First-principles data

Within r²SCAN, decohesion between adjacent (10-10) planes in trigonal intermetallic Ni2Al3 (space group P-3m1) (D513 structure, cut between atomic planes 1.16 Å apart, with Al outermost on one side and Ni and Al on the other, reconstructed in a cell of 6.30 × 6.30 Å at 101°) (remark: not checked against measurements) is found to have a relaxed work of separation W_sep for the lowest-energy structure found with r2SCAN (both surfaces combined) of 3.86 J/m^2.

wz-GaN:Ca,Hf with 8.33% Ca and 8.33% Hf as percentages of all cation sites ((0001) layer, 0% biaxial strain, one quasi-random Ga40Ca4Hf4N48 structure, lowest polarization-inversion path found with no constraint on the path, 48 formula units) was studied in r²SCAN (remark: not checked against measurements), where its ferroelectric switching energy barrier equals 89.6 meV per formula unit.

Within r2SCAN+rVV10 on rev-vdW-DF2 geometries, an ordered monolayer of the phosphonic acid C7H9O3P (R-PO(OH)2 → RPO3H* + H*, R = benzyl, H* on a surface anion) on adsorbate-free anatase TiO2(101) (remark: this kind of calculation missed its lab check; at one density or more, protons moved, so the layer isn't quite the equation's product) is found to have a coverage Γ of lowest E per molecule (tested at 2.58, 3.45 and 5.17) of 2.58 molecules/nm².

CH2OH adsorbed on the (0001) surface of ruthenium precovered with 1.3 cod per nm² (1.59 nm² cell, cod: 1,5-cyclooctadiene) was studied in optB88-vdW//rev-vdW-DF2 (remark: the same calculation in rev-vdW-DF2 missed its lab check on clean surfaces; the clean surface's cell may differ in width), where its change in adsorption energy relative to the clean surface (positive = weaker binding) equals 0.17 eV.

Within RPBE//rev-vdW-DF2, TiF4 adsorbed on the Al-terminated Al3Ti(110) surface pre-covered by 17.1 H nm⁻² (surface cell area 1.4 nm²) (remark: the same calculation in rev-vdW-DF2 missed its lab check on clean surfaces; the search may have missed a lower arrangement of the layer) is found to have an energy of adsorption (negative = exothermic) of -0.39 eV.

N diffusion away from the bulk at the Al-terminated Al3Ta(110) surface (N_sub → N_ads between lowest-energy sites, starting depth ≤ 2.15 Å, weakest-bound of 3 adatoms per cell (4.3 nm⁻²), the rest coadsorbed) was studied in RPBE + harmonic transition-state theory on rescaled rev-vdW-DF2 geometries and vibrations (remark: not checked against measurements), where its lg(k/s⁻¹) at 200 °C equals 2.6, its lg(k/s⁻¹) at 300 °C equals 4.4 and its lg(k/s⁻¹) at 400 °C equals 5.7.

Within PBEsol on HSE06 geometries, C on N's site next to O on N's site in wurtzite AlN (space group P63mc) (charge +1, spin 1/2, about C1 symmetry, nucleus: C with 4 Al at 1.91 to 2.04 Å, part of the defect and with the most spin) is found to have a ¹³C Fermi contact term a of 25.4 MHz, a dipolar part of the ¹³C hyperfine interaction, (A∥ − A_iso)/2 of 46.8 MHz and an atomic spin population (Voronoi partitioning) of 0.524 electrons.

Within r²SCAN, Hf0.5Zr0.5O2 (polar orthorhombic Pca2₁) doped with Zn on 3.12% of the cation sublattice and charge-balanced by vacancies on 1.56% of O sites ((111) film with εxx = εyy = +2% in the film plane, one Zr16Hf15ZnO63 SQS supercell, homogeneous reversal via space group Pbcm, O atoms traversing the cation planes) (remark: the same calculation in r2SCAN+rVV10 missed its lab check; real films switch at far lower fields) is found to have an ideal coercive field from the steepest point of the switching energy profile, forward of 17.0 MV/cm and a homogeneous-switching coercive field from the path's steepest slope, backward of 16.3 MV/cm.

Within r2SCAN with a full core hole, an O atom (neighbours In at 2.09 Å (which has 5 O), In at 2.15 Å (5 O), In at 2.18 Å (6 O)) in a-InGaZnO (In:Ga:Zn = 10:1:1) (melt-quench model no. 1, without defects, 1 eV smearing, energy calibration from the experimental ZnO peak position) (remark: not checked against measurements; a learned potential made the glass) is found to have an O K-edge absorption intensity at the top of peak 1 of 2 (as a cross section) of 1.14 Mb and an O K-edge XAS peak cross-section (peak 2 of 2) of 0.61 Mb.

Aluminum replacing platinum at the 60-degree (1/2)⟨110⟩ dislocation in cubic Pt (platinum) (space group Fm-3m) (1/2⟨110⟩(111) slip system, dislocation line along ⟨110⟩, one defect every 8.3 Å along the dislocation) was studied in GGA-PBEsol (remark: the same calculation in r2SCAN missed its lab check in other metals; only the best place tried, as it's hardly bound or is repelled), where its binding energy to the dislocation (positive = attractive) equals 0.02 eV.

Within binary-encounter-Bethe (BEB) theory on Hartree-Fock orbitals with an ωB97M-V threshold, gaseous GaBr3(PMe3) (name: tribromo(trimethylphosphine)gallium) (remark: this method missed its lab check) is found to have a maximum total EI cross section of 25.9 Å².

An In atom (bonded to 6 O; 2.77 Å from the defect) at interstitial H (charge -1; as a hydroxyl; nearest metals Ga at 2.5 Å, In at 2.7 Å, In at 2.8 Å, In at 3.0 Å and Ga at 3.0 Å) in a-InGaZnO (In:Ga:Zn = 2:3:1) was studied in LAK on r2SCAN geometries (remark: such values missed their lab check, which had only other elements; a learned potential made the glass; it may ionize in a larger cell; metals trap two of the electrons, and in HSE06 such forms are almost never as stable as charge +1), where its C_Q (e²qQ/h) of ¹¹⁵In equals 271 MHz.